DFT results

Mg₂PbS₃ [P3̄m1, no. 164] was studied in GGA-PBEsol, where its lowest optical phonon frequency at Γ (imaginary shown as negative) equals 72.96 cm-1, its orientation-averaged phonon thermal conductivity at room temperature equals 2.496 W/mK, its phonon thermal conductivity perpendicular to the c-axis at room temperature equals 2.627 W/mK, its κ_L along the c axis at room temperature equals 2.232 W/mK and its directionally averaged lattice thermal conductivity at room temperature without isotope scattering equals 2.513 W/mK. Within GGA-PBEsol, Ca₂MgPd₂ [Immm, no. 71] (biaxially strained by +0.8% in the (001) plane) is found to have a lowest optical phonon frequency at Γ (imaginary shown as negative) of 96.28 cm-1. beta-GaS [P63/mmc] (+2.4% shear strain between [1-100] and [0001]) was studied in DFT-LDA, where its lowest optical phonon frequency at Γ (imaginary shown as negative) equals 22.49 cm-1. Within HSE, ordered Cs₁.₅Rb₀.₅LiP [Pm, no. 6] is found to have a lowest optical phonon frequency at Γ (imaginary shown as negative) of 35.75 cm-1. NaSrGaF₆ [P312, no. 149] was studied in HSE, where its lowest optical phonon frequency at Γ (imaginary shown as negative) equals 65.94 cm-1. Within GGA-PBEsol, TiIrRhCu [F4̄3m, no. 216] is found to have a lowest optical phonon frequency at Γ (imaginary shown as negative) of 152.9 cm-1. Within GGA-PBEsol, TiMo4Al3 [I4/mmm] (on the lattice of TiCu4Al3) is found to have a lowest optical phonon frequency at Γ (imaginary shown as negative) of -45.40 cm-1. ordered Ge₀.₅Si₀.₅O₂ [Cmmm, no. 65] was studied in GGA-PBEsol, where its lowest optical phonon frequency at Γ (imaginary shown as negative) equals 181.5 cm-1, its orientation-averaged phonon thermal conductivity at room temperature equals 48.62 W/mK and its directionally averaged lattice thermal conductivity at room temperature without isotope scattering equals 51.00 W/mK.